Simulation summary

When the reaction SiH2I2* → SiHI2* + H* on Si-terminated tetragonal MoSi2(112) precovered with 2.4 (CH3)3CN per nm² (1.65 nm² cell) is calculated with r2SCAN+rVV10//rev-vdW-DF2 (remark: the same calculation in rev-vdW-DF2 missed its lab check on clean surfaces' barriers; the barrier may be too low, as DFT didn't follow the whole path), the activation barrier from the adsorbed reactant is 0.60 eV, the reverse activation barrier from the separately adsorbed products is 1.86 eV and the energy of the transition state relative to the gas-phase reactant is 0.17 eV.
We ran r²SCAN on an O atom (bonded to 2 In, 1 Ga and 1 Zn; 3.09 Å from the defect) at an O vacancy holding two H (charge 0; as two H on metals; the missing O was bonded to 1 In, 1 Ga and 1 Zn; nearest metals Zn at 2.1 Å, Ga at 2.2 Å, In at 2.6 Å, Ga at 2.8 Å and Zn at 3.1 Å) in amorphous phase of In-Ga-Zn-O with 1:4:1 cation stoichiometry (remark: such values missed their lab check; a learned potential made the glass) and found that its quadrupole coupling C_Q of ¹⁷O is 3.45 MHz and its field-gradient asymmetry η is 0.29.
We ran RPBE//rev-vdW-DF2 on the surface reaction N2H4* + Cl* ⟶ NH2NH* + HCl* on the Rh(100) slab (remark: only an estimate, as no saddle converged; a reactant or product has no intact minimum) and found that its activation barrier from the separately adsorbed reactants is 1.45 eV.
When an Al vacancy near the interface of Si3N4 on the polar faces of Al0.25Ga0.75N (5.8 Å into the Al0.25Ga0.75N from interface 1, the metal face, (0001), of Al0.25Ga0.75N against Si3N4, at a site bonded to 4 N, Fermi level at the VBM of Al0.25Ga0.75N, against fcc Al) is calculated with r²SCAN (remark: one site in one model; not checked against measurements), the formation energy (charge 0) is 9.38 eV, the formation energy (charge -1) is 10.56 eV and the formation energy (charge -2) is 11.73 eV.
When cleavage through a sheet of Ta on Ru sites in the (0001) plane of Ru (P63/mmc) (15.79 Ta per nm² or 1 per primitive cell of the plane, neutral cell, cut between atomic planes 2.13 Å apart) is calculated with r2SCAN+rVV10 on r2SCAN geometries (remark: not checked against measurements; may be of another magnetic state), the change in the rigid work of separation per Ta atom (from the pure crystal's) is -0.03 eV, the peak traction (in rigid separation, estimated at r2SCAN's peak opening) is 41.0 GPa and the relative change in the peak traction (from the pure crystal's, estimated at r2SCAN's peak opening) is -0.2 %.
We ran G0W0@ωB97X-D3(BJ)//ωB97X-D3(BJ) on gaseous MoF3(NH2) (name: amidotrifluoromolybdenum) (remark: not checked against measurements) and found that its binding energy of occupied level 1 (counted from the highest, with levels of like energy grouped) is 8.8 eV, its binding energy of occupied level 2 (counted from the highest, with levels of like energy grouped) is 9.5 eV, its binding energy of occupied level 3 (counted from the highest, with levels of like energy grouped) is 11.2 eV, its binding energy of occupied level 4 (counted from the highest, with levels of like energy grouped) is 11.6 eV, its binding energy of occupied level 5 (counted from the highest, with levels of like energy grouped) is 14.2 eV and its binding energy of occupied level 6 (counted from the highest, with levels of like energy grouped) is 14.5 eV.
When a surface Ge atom (bonded to 3 Ge, and to S of the adsorbate; 0.7 Å below the adsorbate-free surface's top heavy atom) beside intact adsorbed H2S on bare Ge(100), with buckled dimers (p(2×2)) (coverage 0.78 per nm²) is calculated with HSE06 ΔSCF on r2SCAN+rVV10 geometries (remark: its lab check passed, but had no case like this; a 3p hole stands in for the 3d one), the core-level Ge 3d5/2 binding energy (from the vacuum level of the adsorbate-free surface, calibrated to one measured line) is 34.25 eV and the core-level Ge 3d5/2 binding-energy shift (relative to the substrate's own line) is 0.42 eV.
When perovskite SrHfO3 with 1 Zn and 2 Ta both substituting for Hf per 8 formula units (lowest-energy arrangement found, stress-free, space group P-1, pseudocubic axes with a ≤ b ≤ c, single domain at 0 K, clamped strain) is calculated with LDA (remark: not checked against measurements), the permittivity between fields of ±1 MV/cm (along b) is 33.7, the polarization induced by 1 MV/cm (along b) is 2.90 μC/cm² and the energy density stored at 1 MV/cm (along b) is 1.44 J/cm³.
We ran DD-PBE0 on HSE06 geometries on Ge on Y's site next to a vacancy of O in cubic Y2O3 (Ia-3) (charge -2, spin 1/2, on the Y site with 6 O at a mean 2.28 Å, about C1 symmetry, nucleus: Ge with 1 O at 1.93 Å and 1 Y at 2.94 Å, part of the defect and with the most spin) (remark: the isotropic part lacks core polarization) and found that its isotropic ⁷³Ge hyperfine coupling a is -90.2 MHz and its axial ⁷³Ge hyperfine coupling b (A∥ = a + 2b) is -29.9 MHz.
We ran GGA-PBEsol on zincblende Al0.75Sc0.25N containing substitutional Ca (4.17 at.%, cation basis) and O (4.17 at.%, anion basis) (fully relaxed Al34Sc12Ca2N46O2 supercell, one special quasi-random structure) (remark: not checked against measurements) and found that its energy relative to the wurtzite phase is 109.0 meV per formula unit.
We ran HISS + transition-state theory with a kT/h prefactor on a Ga dangling bond (backed by three N) near the interface of SiO2 on the polar faces of Al0.25Ga0.75N (0.6 Å into the Al0.25Ga0.75N from interface 1, the metal face, (0001), of Al0.25Ga0.75N against SiO2, total charge 0, reaction: among the atoms of Ga• + H2S, a step that breaks Ga-O and S-H and forms Al-S, Ga-O and O-H) (remark: one path at one site in one model; a more direct path may be much lower; more than one step, with one saddle converged; not checked against measurements) and found that its log10 of the zero-point-corrected forward rate per second (at 125 °C) is -3.1, its log10 of the zero-point-corrected forward rate per second (at 400 °C) is 3.6, its log10 of the zero-point-corrected reverse rate per second (at 125 °C) is -3.3 and its log10 of the zero-point-corrected reverse rate per second (at 400 °C) is 3.6.
When Mo–O bond cleavage in MoO2(OH)-OMoO2OH (a cluster model of MoO3) by OH⁻ in aqueous solution (1 extra explicit H2O, 1 M etchant, hydrolysis) is calculated with r2SCAN-D4/SMD//B3LYP-D4 (remark: this method missed its lab check; includes the metal's uptake of water; the metal may hold too few waters; with so few waters the separated reactants lie too high, so the etchant seems too reactive; forms with a further bridge, which can be much lower, were left out), the Gibbs energy of the reactant complex relative to the separated reactants (25 °C) is -126.0 kJ/mol, the Gibbs energy of the transition state relative to the separated reactants (Mo-O breaks, 25 °C) is -106.6 kJ/mol and the Gibbs energy of the product complex relative to the separated reactants (25 °C) is -116.7 kJ/mol.
We ran rev-vdW-DF2 on an ordered monolayer of the phosphonic acid C2H7O3P (R-PO(OH)2 → RPO3H* + ½ H2, R = ethyl) on clean (110) facet of RuAl (3.19 molecules/nm², 2 per cell) (remark: r2SCAN+rVV10's magnetism here may be an artefact) and found that its mean number of bonds to the surface is 2 per molecule, its mean bond length from the molecule's O to the surface's Al is 1.90 Å and its mean bond length from the molecule's O to the surface's Ru is 2.22 Å.
We ran r2SCAN on r2SCAN+rVV10 geometries on a surface Co atom (bonded to 9 Co, and to C of the adsorbate; 0.1 Å above the adsorbate-free surface's top heavy atom; one of 3 alike) beside reacted CF2 (split into CF (on Co) and F (on Co)) on bare Co(0001) surface (areal coverage of 1.19 per square nanometer) (remark: other products may be lower) and found that its Bader charge of Co (ground state) is 0.09 e, its Bader charge of Co (with the core hole, counting its charge) is -0.02 e, its local spin moment of Co (ground state) is 1.52 μB and its local spin moment of Co (with the core hole) is 0.23 μB.
We ran rev-vdW-DF2 on acac* + N2H4* → Hacac* + NH2NH* on Ir(100) (Hacac: acetylacetone (enol), acac: acetylacetonate) (remark: this method missed its lab check; the barrier may be too low, as DFT didn't follow the whole path) and found that its activation barrier from the separately adsorbed reactants is 0.82 eV.
When Ge_P in In1 P1 (charge 0, spin 1/2, about C1 symmetry, nucleus: In with 3 P at 2.56 to 2.58 Å and 1 Ge at 2.58 Å, 2.58 Å from the atom with the most spin) is calculated with HSE (remark: sensitive to the k-mesh; the isotropic part lacks core polarization), the principal ¹¹⁵In hyperfine value (smallest in size) is -77.9 MHz, the principal ¹¹⁵In hyperfine value (middle in size) is -86.3 MHz and the principal ¹¹⁵In hyperfine value (largest in size) is -88.8 MHz.
We ran r2SCAN molecular dynamics on one impact of a neutral 50 eV Ar atom on dimerized Si(100) (2×1) with a single Br chemisorbed on every dimer atom (55° off-normal incidence, trajectory 1.80 Å from Br sitting 2.1 Å above the top and 1.84 Å from Br sitting 2.1 Å above the top, 0 K substrate, depths referenced to the uppermost host atom, positive downward, negative above it) (remark: one trajectory, not a mean) and found that its kinetic energy of the projectile (at 0.8 fs) is 50.02 eV, its kinetic energy of the projectile (at 5 fs) is 50.03 eV, its kinetic energy of the projectile (at 9.2 fs) is 50.04 eV, its kinetic energy of the projectile (at 13.4 fs) is 50.05 eV, its kinetic energy of the projectile (at 17.6 fs) is 49.93 eV and its kinetic energy of the projectile (at 21.8 fs) is 49.21 eV.
When N_B in cubic BN (charge +1, spin 1/2, about C3v symmetry, nucleus: B with 4 N at 1.54 to 1.57 Å, 4.22 Å from the atom with the most spin, mean of 3 alike) is calculated with HSE, the quadrupole coupling eQVzz/h of ¹¹B is 0.57 MHz, the field-gradient asymmetry η is 0.30, the net spin on the atom (in its Voronoi cell) is 0.006 electrons, the net s spin on the atom (in its PAW sphere) is 0.001 electrons and the net p spin on the atom (in its PAW sphere) is 0.003 electrons.
When an O atom (bonded to 3 In and 1 Zn; 3.96 Å from the defect) at interstitial H (charge -1; as H on metal; nearest metals Zn at 1.7 Å, In at 1.9 Å, In at 2.2 Å, In at 2.8 Å and In at 3.2 Å) in amorphous phase of In-Ga-Zn-O with 3:1:2 cation stoichiometry is calculated with r²SCAN (remark: such values missed their lab check; a learned potential made the glass; usually not the lowest form at this charge), the quadrupole coupling C_Q of ¹⁷O is 2.59 MHz and the field-gradient asymmetry η is 0.17.
When NH2 adsorbed on hydroxylated rutile SnO2(110), with 4.7 terminal OH and 4.7 bridging OH per nm² (coverage 0.78 per nm², intact) is calculated with HSE06-D3//r2SCAN+rVV10 (remark: not checked against measurements; depends on the slab's thickness; at best metastable, as a reacted form is lower in r2SCAN+rVV10), the adsorption energy (negative if bound) is -0.42 eV.
When Ge1 Te1 (R3m, rhombohedral) (polar rhombohedral structure, in biaxial tension in (10-10), equal strains in the plane, free along its normal) is calculated with GGA-PBEsol, the mean in-plane true stress (at 0.8% biaxial strain) is 0.66 GPa, the mean in-plane true stress (at 2% biaxial strain) is 1.50 GPa and the mean in-plane true stress (at 4% biaxial strain) is 2.66 GPa.
We ran PBEsol on r2SCAN geometries on amorphous SiO2 with one OH group to six Si, containing one interstitial Ni atom (mean over the most stable site of each cell) (remark: not checked against measurements; the glass is a bond-switching model) and found that its transition level above valence band (+2/+1) is 1.05 eV, its transition level above valence band (+1/0) is 3.54 eV and its transition level above valence band (0/-1) is 4.04 eV.
When the reaction Ni(dmap)2* → Ni(CH3N(CH3)CHCH(CH3)O)(dmap)* + H* on Ni/Si-terminated NiSi(111) precovered with 3.9 CH3 per nm² (1.54 nm² cell, dmap: 1-dimethylamino-2-propoxide) is calculated with harmonic transition-state theory on r2SCAN+rVV10//rev-vdW-DF2 (remark: the same calculation in rev-vdW-DF2 missed its lab check on clean surfaces' barriers; a bond is so stretched that an adsorbate may be little more than its pieces; the layer rearranges into a higher form than its reference, and a lower one may exist; may be too fast, as any rise to the separated fragments isn't counted), the log10 of the forward rate constant in s⁻¹ (200 °C) is -6.7, the log10 of the forward rate constant in s⁻¹ (300 °C) is -3.2 and the log10 of the forward rate constant in s⁻¹ (400 °C) is -0.6.
When an O vacancy with added 2 H near the interface of orthorhombic Hf0.5Zr0.5O2(100) on amorphous Al2O3 (0.7 Å into the amorphous Al2O3 from interface 1) is calculated with r²SCAN (remark: one site in one model; one charge is only metastable; the passivant doesn't stay bonded at the defect; the same calculation in HSE06 missed its lab check), the transition level above valence band of orthorhombic Hf0.5Zr0.5O2 (+3/+2) is 0.23 eV.